Computed values

Crystal & Functional & Result \\
\hline
tetragonal Fe$_{2}$B (101) on top of hexagonal Pt$_{2}$Ge (10$\bar{1}$0) & r2SCAN+rVV10 & work of separation 3.62 J/m²; shortest distance across 2.20 Å; contact potential -0.86 eV \\
trigonal MgBe$_{2}$N$_{2}$ (0001) on top of hexagonal WS$_{2}$ (0001) & r2SCAN+rVV10 & work of separation 0.40 J/m²; shortest distance across 2.82 Å; interface dipole -0.25 eV \\
cubic MnS (100) on top of orthorhombic Sb$_{2}$Se$_{3}$ (101) & r2SCAN+rVV10 & work of separation 0.31 J/m²; shortest distance across 2.79 Å; interface dipole 0.27 eV \\
tetragonal AlGaAs$_{2}$ (112) [zincblende (110)] on top of tetragonal CuGaSe$_{2}$ (110), coincidence cell 2 & r2SCAN+rVV10 & work of separation 1.44 J/m²; shortest distance across 2.33 Å; interface dipole -0.06 eV \\